Simulation summary

DD-r²SCANH run on C6H4BBrO2 (C2/c) finished: computed electronic band gap = 6.46 eV
HSE12s run on Ga3MoZr4 (I4/mcm), at 4 GPa finished: computed electronic band gap = 0.00 eV
DFT-PBEsol run on Ag2S3Si (Cc) finished: computed electronic band gap = 1.28 eV
GAM run on InTa7 (Cmmm), at 3 GPa finished: computed electronic band gap = 0.00 eV